First-principles data

HSE06 ΔSCF on r2SCAN geometries predicts that Sr on Hf's site next to interstitial H in monoclinic HfO2 (space group P21/c) (charge -1, atom: O with 1 H at 0.97 Å, 2 Hf at 2.10 to 2.20 Å, 1 Sr at 2.35 Å and 1 O at 2.54 Å, 1.0 Å from the defect) (remark: such values missed their lab check) has an O 1s XPS chemical shift vs. the equivalent site in the defect-free crystal of 1.72 eV and an O 1s XPS chemical shift vs. the mean of all oxygen sites in the defect-free crystal of 1.46 eV.